Simulation summary

rutile SnO2, Mn substituting for Sn, charge 0, spin 3/2, about D2h symmetry, nucleus: Sn with 6 O at 2.06 to 2.09 Å, 3.69 Å from the atom with the most spin, mean of 4 alike / HSE06 (remark: the isotropic part lacks core polarization) / tin-119 hyperfine tensor eigenvalue with the smallest absolute value -22.4 MHz / principal ¹¹⁹Sn hyperfine coupling constant of intermediate magnitude -22.6 MHz / A(¹¹⁹Sn) principal value (largest in magnitude) -24.8 MHz